First-principles data

1. orthorhombic Ni2CuAl5 (Imm2, #44): SevenNet-l3i5 (machine-learned potential) bulk modulus 118 GPa